[HSE06 on r2SCAN geometries] amorphous indium zinc oxide with an atomic In:Zn ratio of 5:1, In atom (bonded to 5 O; 3.00 Å from the defect) at an O vacancy with one H 2.3 Å away (charge -1; as H on metal; the missing O was bonded to 1 In and 2 Zn; the metals nearest to the vacant site are Zn at 1.5 Å, Zn at 1.6 Å, In at 1.8 Å, In at 3.0 Å and In at 3.7 Å) (remark: such values missed their lab check, which had only other elements; a learned potential made the glass; it may ionize in a larger cell; metals trap two of the electrons, and in HSE06 such forms are almost never as stable as charge +1): indium-115 quadrupolar coupling C_Q = 136 MHz
[HSE06 on r2SCAN geometries] amorphous indium gallium oxide with an atomic In:Ga ratio of 2:1, In atom (bonded to 4 O; to 5 O without the defect; 2.53 Å from the defect) at an O vacancy holding one H (charge +1; as H on metal; the missing O was bonded to 4 In; nearest metals In at 2.2 Å, In at 2.2 Å, In at 2.5 Å, In at 2.6 Å and Ga at 3.6 Å) (remark: such values missed their lab check, which had only other elements; a learned potential made the glass; the sign means little, as η is near 1): indium-115 quadrupolar coupling C_Q = 277 MHz
[DFT-r2SCAN] amorphous indium zinc oxide with an atomic In:Zn ratio of 2:1, In atom (bonded to 5 O; to 6 O without the defect; 2.61 Å from the defect) at two interstitial H from a split H2 (charge 0; as one H on metal and a hydroxyl; the metals nearest to either H are Zn at 1.8 Å, In at 2.0 Å, Zn at 2.5 Å, In at 2.6 Å and In at 2.6 Å) (remark: such values missed their lab check, which had only other elements; a learned potential made the glass): indium-115 quadrupolar coupling C_Q = 220 MHz, electric field gradient asymmetry parameter = 0.06
[HSE06 on r2SCAN geometries] amorphous indium gallium oxide with an atomic In:Ga ratio of 3:1, In atom (bonded to 5 O; 3.84 Å from the defect) at an O vacancy holding one H (charge +1; as H on metal; the missing O was bonded to 3 In and 1 Ga; nearest metals In at 2.0 Å, In at 2.4 Å, Ga at 2.5 Å, In at 2.6 Å and In at 2.8 Å) (remark: such values missed their lab check, which had only other elements; a learned potential made the glass; includes a lasting rearrangement of the glass): indium-115 quadrupolar coupling C_Q = -220 MHz
[LAK on r2SCAN geometries] amorphous In-Ga-Zn oxide (In:Ga:Zn = 3:2:1), In atom (bonded to 6 O at 2.11 to 2.35 Å), defect-free, quenched sample 6 (remark: such values missed their lab check, which had only other elements; a learned potential made the glass): indium-115 quadrupolar coupling C_Q = -199 MHz
[LAK on r2SCAN geometries] amorphous oxide with a metal composition of In:Ga:Zn = 10:1:1, In atom (bonded to 7 O at 2.10 to 2.56 Å), defect-free, quenched sample 6 (remark: such values missed their lab check, which had only other elements; a learned potential made the glass): indium-115 quadrupolar coupling C_Q = -196 MHz
[LAK on r2SCAN geometries] In2O3 with an amorphous structure, In atom (bonded to 6 O at 2.01 to 2.48 Å), defect-free, quenched sample 7 (remark: such values missed their lab check, which had only other elements; a learned potential made the glass): indium-115 quadrupolar coupling C_Q = -190 MHz
[DFT-r2SCAN] amorphous indium gallium oxide with an atomic In:Ga ratio of 1:1, In atom (bonded to 5 O; 3.52 Å from the defect) at an O vacancy holding one H (charge -1; as H on metal; the missing O was bonded to 4 In; nearest metals In at 2.0 Å, In at 2.1 Å, In at 2.3 Å, In at 2.4 Å and In at 3.8 Å) (remark: such values missed their lab check, which had only other elements; a learned potential made the glass; it may ionize in a larger cell; metals trap two of the electrons, and in HSE06 such forms are almost never as stable as charge +1): indium-115 quadrupolar coupling C_Q = 160 MHz, electric field gradient asymmetry parameter = 0.83